DFT results

Formula; Symmetry; System; Theory; Remark; Interstitial C–vacancy binding energy without zero-point correction (positive = attractive) [eV]; Energy released when the vacancy captures an interstitial C atom (positive if exothermic, with r²SCAN zero-point correction) [eV]
Ta2N (tantalum nitride); P-31m; one C atom captured by the Ta monovacancy, C next to 5 Ta, host N displaced off the lattice sites; PBEsol on rescaled r2SCAN geometries; "not checked against measurements; the lowest interstitial has a host atom off its site, which may take a high barrier to reach; in the undisturbed crystal it would dissolve less, bind to vacancies more strongly and perhaps move faster"; 0.12; 0.13
TiB2 (titanium boride); P6/mmm; one C atom captured by the B monovacancy, C next to 3 B; RPBE on rescaled r2SCAN geometries; not checked against measurements; 7.58; 7.62